Computed values

| Compound | Symmetry | Functional | Computed band gap [eV] | lab value |
|---|---|---|---|---|
| K4Nb2O7 | C2/m | r²SCAN0 | 6.65 | - |
| Cu2HfSe3 | C2/m | an optimally tuned hybrid with spin-orbit coupling | 1.37 | - |
| SrCaAg | C2/m | r2SCAN meta-GGA | 0.00 | - |
| sphalerite (zinc sulfide) | - | G0W0 with spin-orbit coupling | 3.71 | band gap = 3.6 eV (sphalerite, at Γ) |